Computed values

Y2AlSn (Amm2) | r²SCAN | L* 72 | a* coordinate in CIELAB color space -3 | CIE b* 6 | colour coordinate C* (CIELAB) 7
monoclinic Ag4Au3Ga2 (C2/m) | r²SCAN | L* 90 | a* coordinate in CIELAB color space -1 | CIE b* 6 | colour coordinate C* (CIELAB) 6
Ca2PdCu4Ga3 (P-4m2) | r²SCAN | L* 86 | a* coordinate in CIELAB color space 2 | CIE b* 8 | colour coordinate C* (CIELAB) 8
orthorhombic VW2Mo3 (Cmmm) | r²SCAN | L* 80 | a* coordinate in CIELAB color space 2 | CIE b* -1 | colour coordinate C* (CIELAB) 2
MgAlGe (Pnma) | r²SCAN | L* 81 | a* coordinate in CIELAB color space -1 | CIE b* -6 | colour coordinate C* (CIELAB) 6
tetragonal La2Pd4Zn3Ga (P-4m2) | r²SCAN | L* 81 | a* coordinate in CIELAB color space -2 | CIE b* 9 | colour coordinate C* (CIELAB) 9
cubic HfTiCoNi (F-43m) | r²SCAN | L* 73 | a* coordinate in CIELAB color space 0.00 | CIE b* 1 | colour coordinate C* (CIELAB) 1
monoclinic Y6ZnSe3S2 (C2/m) | r²SCAN | L* 67 | a* coordinate in CIELAB color space 2 | CIE b* 12 | colour coordinate C* (CIELAB) 13
orthorhombic DyWC2 (Pnma) | r²SCAN | L* 74 | a* coordinate in CIELAB color space 1 | CIE b* 3 | colour coordinate C* (CIELAB) 3
La3Zn2Ge (P-3m1) | r²SCAN | L* 80 | a* coordinate in CIELAB color space 3 | CIE b* 2 | colour coordinate C* (CIELAB) 4
SrRhCu (Imma) | r²SCAN | L* 80 | a* coordinate in CIELAB color space -3 | CIE b* 5 | colour coordinate C* (CIELAB) 5
hexagonal SmAuSn (P63mc) | r²SCAN | L* 81 | a* coordinate in CIELAB color space -2 | CIE b* 4 | colour coordinate C* (CIELAB) 4
hexagonal MgNi3Si2 (P6/mmm) | r²SCAN | L* 81 | a* coordinate in CIELAB color space -1 | CIE b* 11 | colour coordinate C* (CIELAB) 11
orthorhombic LaAuGa2 (Cmcm) | r²SCAN | L* 81 | a* coordinate in CIELAB color space -1 | CIE b* 1 | colour coordinate C* (CIELAB) 1
LaYPd5Ga2 (P4/mmm) | r²SCAN | L* 79 | a* coordinate in CIELAB color space -1 | CIE b* 13 | colour coordinate C* (CIELAB) 13
GdTaSi (P4/nmm) | r²SCAN | L* 75 | a* coordinate in CIELAB color space 0.00 | CIE b* 2 | colour coordinate C* (CIELAB) 2